* In$_7$Ga$_2$Sn$_2$ (space group C2/m): r2SCAN resistivity times mean free path along worst axis 13.5 ×10⁻¹⁶ Ω m²
* Fe$_3$Pt$_2$ (space group Fdd2): r2SCAN resistivity times mean free path along worst axis 20.5 ×10⁻¹⁶ Ω m², spin polarisation of current 90 %